Computed values

DFT-PBEsol gives RuCo2Pt5Ni2 (space group P2/m) a density of 16.52 g cm⁻³, an average nearest-neighbour interatomic distance of 2.608 Å, a length of lattice vector a of 4.572 Å, a cell parameter along the b axis of 2.671 Å, a cell parameter along the c axis of 10.88 Å and a lattice angle β of the conventional cell of 96.70 degrees.

DFT-r2SCAN predicts that LaPt2Ni (space group P4/mmm) has a density of 13.79 g cm⁻³, an average nearest-neighbour interatomic distance of 2.895 Å, a length of lattice vector a of 4.094 Å, a cell parameter along the c axis of 4.223 Å and a mean distance d_avg of the 12 nearest atoms from the La site of 2.926 Å.

rVV10 predicts that CAl4F6O (space group R3m) has a density of 1.861 g cm⁻³, an average nearest-neighbour interatomic distance of 1.630 Å, a length of lattice vector a of 11.34 Å and a cell parameter along the c axis of 6.002 Å.

DFT-r2SCAN predicts that strontium nickel palladium telluride (Sr2NiPdTe4) (space group C2/m) has a density of 5.734 g cm⁻³, an average nearest-neighbour interatomic distance of 2.764 Å, a length of lattice vector a of 11.26 Å, a cell parameter along the b axis of 7.588 Å, a cell parameter along the c axis of 5.770 Å and a lattice angle β of the conventional cell of 91.23 degrees.

DFT-HSE06 predicts that MgBePbGeAs4 (space group C2) has a density of 5.326 g cm⁻³, an average nearest-neighbour interatomic distance of 2.381 Å, a length of lattice vector a of 8.144 Å, a cell parameter along the b axis of 11.50 Å, a cell parameter along the c axis of 12.90 Å and a lattice angle β of the conventional cell of 108.3 degrees.

DFT-r2SCAN gives Mg6Rh4ZnCdSi4 (space group Cm) a density of 5.375 g cm⁻³, an average nearest-neighbour interatomic distance of 2.573 Å, a length of lattice vector a of 18.97 Å, a cell parameter along the b axis of 4.146 Å, a cell parameter along the c axis of 7.195 Å and a lattice angle β of the conventional cell of 112.2 degrees.

DFT-HSE06 gives Mg2SiGeP2As2 (space group P1) (P1 order with 50% unlike pairs) a density of 3.315 g cm⁻³, an average nearest-neighbour interatomic distance of 2.363 Å, a length of lattice vector a of 6.727 Å, a cell parameter along the b axis of 6.732 Å and a cell parameter along the c axis of 8.248 Å.

DFT-r2SCAN predicts that zinc arsenide (ZnAs2) (space group I4122) has a density of 5.552 g cm⁻³, an average nearest-neighbour interatomic distance of 2.474 Å, a length of lattice vector a of 7.649 Å, a cell parameter along the c axis of 4.401 Å and a shortest interatomic distance involving Zn of 2.554 Å. Experiment gives ZnAs2 (P21/c) a density of 5.08 g/cm³.

DFT-r2SCAN gives PbHgSe2 (space group P3m1) a density of 7.783 g cm⁻³, an average nearest-neighbour interatomic distance of 2.732 Å, a length of lattice vector a of 4.348 Å, a cell parameter along the c axis of 7.373 Å and a mean distance d_avg of the 4 nearest atoms from the Pb site of 3.013 Å.

DFT-PBEsol predicts that Ta2Cd intermetallic (space group Fmmm) has a density of 14.36 g cm⁻³, an average nearest-neighbour interatomic distance of 2.818 Å, a length of lattice vector a of 3.488 Å, a cell parameter along the b axis of 4.473 Å, a cell parameter along the c axis of 14.06 Å and a mean distance d_avg of the 12 nearest atoms from the Cd site of 3.035 Å.

DFT-r2SCAN predicts that Nb3C2N (space group Immm) has a density of 7.893 g cm⁻³, an average nearest-neighbour interatomic distance of 2.201 Å, a length of lattice vector a of 3.156 Å, a cell parameter along the b axis of 4.436 Å, a cell parameter along the c axis of 9.518 Å and a mean distance d_avg of the 6 nearest atoms from the Nb site of 2.232 Å.

DFT-r2SCAN predicts that scandium bismuth selenide (Sc4BiSe3) (space group I4/mmm) has a density of 5.851 g cm⁻³, an average nearest-neighbour interatomic distance of 2.748 Å, a length of lattice vector a of 5.630 Å, a cell parameter along the c axis of 11.21 Å and a mean distance d_avg of the 6 nearest atoms from the Bi site of 2.859 Å.

DFT-r2SCAN predicts that LaScPtPdZn4 (space group Amm2) has a density of 8.450 g cm⁻³, an average nearest-neighbour interatomic distance of 2.643 Å, a length of lattice vector a of 7.085 Å, a cell parameter along the b axis of 4.295 Å, a cell parameter along the c axis of 9.647 Å and a mean distance d_avg of the 9 nearest atoms from the Pd site of 2.696 Å.

DFT-r2SCAN gives CaBiPO6 (space group P312) a density of 5.593 g cm⁻³, an average nearest-neighbour interatomic distance of 1.845 Å, a length of lattice vector a of 5.087 Å, a cell parameter along the c axis of 4.981 Å and a mean distance d_avg of the 6 nearest atoms from the Ca site of 2.401 Å.

DFT-HSE06 predicts that zirconium titanium sulfide (Zr3TiS8) (space group Cmmm) has a density of 3.608 g cm⁻³, an average nearest-neighbour interatomic distance of 2.454 Å, a length of lattice vector a of 8.514 Å, a cell parameter along the b axis of 8.559 Å, a cell parameter along the c axis of 7.301 Å and a mean distance d_avg of the 3 nearest atoms from the S site of 2.517 Å.

DFT-PBEsol predicts that Al7P3AsSb3 (space group Imm2) has a density of 4.448 g cm⁻³, an average nearest-neighbour interatomic distance of 2.565 Å, a length of lattice vector a of 3.692 Å, a cell parameter along the b axis of 5.313 Å, a cell parameter along the c axis of 27.48 Å and a mean distance d_avg of the 6 nearest atoms from the Al site of 2.705 Å.